Computed values

formula; space group; system; functional; result
hexagonal W2CuN3; P63/mmc; face: (0 0 1), rich: N; r2SCAN meta-GGA; "γ_(001) (most stable termination, N-rich limit) 2.07 J/m2; work function of the most stable (001) termination in the N-rich limit 7.27 eV"
CsAlI4; Pnma; -; r2SCAN+rVV10; volume per atom 46.3 A^3/atom
tetragonal Ge9Se16F4 (100); I-4; -; r2SCAN+rVV10; "χ (semilocal DFT) 4.36 eV; semilocal ionization energy 6.35 eV"
hexagonal Ba4Li3CsAs3 (0001); P-6m2; -; r2SCAN+rVV10; work function 1.83 eV
orthorhombic Sc2YO4 (131); Cmcm; -; r2SCAN meta-GGA; surface formation energy 1.29 J/m2
monoclinic CaSrN; C2/m; -; vdW-DF-cx; total magnetic moment per atom 0.00 Bohr magnetons per atom
monoclinic Cr3Al4Zn2Te12 (001); C2/m; -; r2SCAN+rVV10; surface formation energy 0.12 J/m2
monoclinic Sc3CsTe5; C2/m; -; r2SCAN+rVV10; "D_calc 5.09 g/cm^3; formation energy with respect to competing phases 15 meV/atom; cohesive energy (E_coh) 4.36 eV/atom"
Cd3ZnTe4; I-42m; -; r2SCAN+rVV10; incompressibility 45 GPa
tetragonal Th2KO2; I4/mmm; -; r2SCAN+rVV10; volume per atom 30.6 A^3/atom
anatase (titania); -; -; r2SCAN meta-GGA; "high-frequency dielectric constant ε∞ used in the polaron model 6.01; static dielectric constant ε0 in the Fröhlich polaron model 47.0; mean LO-phonon energy ELO 97 meV"
monoclinic Ta2LuC3; C2/m; -; r2SCAN meta-GGA; total magnetic moment per atom 0.00 Bohr magnetons per atom
cubic BiKRb2O3 (100); P213; -; r2SCAN meta-GGA; surface formation energy 0.31 J/m2
rhombohedral Hf12Cs3N16; R-3m; -; r2SCAN+rVV10; incompressibility 139 GPa
rhombohedral Sc2CaSe4; R-3m; element: Se; r2SCAN+rVV10; surface selenium vacancy formation energy 4.15 eV
tetragonal ThCo2KN2; P42/mcm; -; r2SCAN meta-GGA; "D_calc 6.83 g/cm^3; formation energy with respect to competing phases 321 meV/atom; cohesive energy (E_coh) 4.73 eV/atom; density of states at the Fermi level 0.31 per eV per atom"